Calculations on the reaction Ru(EtCp)2 → C14H17Ru* + H* (by C-H scission; Ru(EtCp)2 = bis(ethylcyclopentadienyl)ruthenium) at a full inhibitor layer of butanal (bound by butanal → C4H7O* + ½ H2; 6.1 per nm²), less one molecule per cell, on bare cobalt(0001) (1.47 nm² supercell, gas pressure 10 Pa) with transition-state theory on r²SCAN+rVV10 (remark: not checked against measurements; assumes that the H is carried off; the reference layer relaxed to a lower form; with estimated vibrations) yield a log10 of the net rate per site in s⁻¹, ignoring competing reactions (150 °C) of -11.7, a log10 of the net rate per site in s⁻¹, ignoring competing reactions (250 °C) of -9.7 and a log10 of the net rate per site in s⁻¹, ignoring competing reactions (350 °C) of -8.3.